{"formula": "CH₃CCCCH on Mo(110)", "xc": "r2SCAN+rVV10//rev-vdW-DF2", "remark": "the same calculation in rev-vdW-DF2 missed its lab check on binding energies", "ΔG_ads (harmonic approximation, 200 °C, 10 Pa) [eV]": -4.74, "ΔG_ads (harmonic approximation, 300 °C, 10 Pa) [eV]": -4.43, "ΔG_ads (harmonic approximation, 400 °C, 10 Pa) [eV]": -4.14}